{"compound": "an adlayer of atomic C on Al/Cu-terminated η2-CuAl(001) (axes b < c < a)", "system": "1.23 nm² cell", "method": "rev-vdW-DF2", "remark": "not checked against measurements; the surface itself rearranges; lies above a mixture of thinner and denser layers in rev-vdW-DF2", "E_f per adsorbate at 2.4 nm⁻² (average, referenced to CH4(g) and H2(g)) [eV]": 2.41, "E_f per adsorbate at 4.1 nm⁻² (average, referenced to CH4(g) and H2(g)) [eV]": 2.41, "E_f per adsorbate at 6.5 nm⁻² (average, referenced to CH4(g) and H2(g)) [eV]": 2.38, "E_f per adsorbate at 8.9 nm⁻² (average, referenced to CH4(g) and H2(g)) [eV]": 2.42}